* Ag1 N1 Ni3 (Pm-3m): DFT-r2SCAN formation energy 0.0 eV per atom
* Mg4 Ni1 Sr1 (Pmma): DFT-r2SCAN formation energy -0.1 eV per atom
* Fe3 Ga1 Si2 (P-3m1): DFT-r2SCAN formation energy -0.1 eV per atom
* Co3 Dy2 Fe1 (R-3m): DFT-r2SCAN formation energy -0.1 eV per atom